## cubic GaMnPt [F-43m], keeping the MnPtSb lattice
DFT (PBE) results
calculated band gap: 0.0 eV

## monoclinic InSe
WC results
calculated lowest direct bandgap: 0.920 eV
measured: InSe (rhombohedral, R3m): smallest direct gap 1.35 eV